Calculated properties

formula	case	method	remark	dissociation energy at 0 K [eV]
CHF<sub>2</sub>⁺ formation by elimination of neutral CH<sub>2</sub>FCF<sub>2</sub> from gas-phase CHF<sub>2</sub>CF<sub>2</sub>CH<sub>2</sub>F⁺	parent molecule: 1,1,2,2,3-pentafluoropropane	ωB97M-V//ωB97X-D3(BJ)	not checked against measurements	1.36
gas-phase fragmentation of precursor ion RuH(CO)<sub>3</sub>⁺ to product ion RuH(CO)<sub>2</sub>⁺ and neutral CO	-	ωB97M-V//ωB97X-D3(BJ)	not checked against measurements	1.64
gas-phase dissociation In(iPr)3⁻ → In(iPr)2⁻ + iPr	-	ωB97M-V//ωB97X-D3(BJ)	not checked against measurements	1.38
removal of one neutral chlorine atom from YCl<sub>2</sub>⁺ in vacuum to leave YCl⁺	-	ωB97M-V//ωB97X-D3(BJ)	not checked against measurements	4.90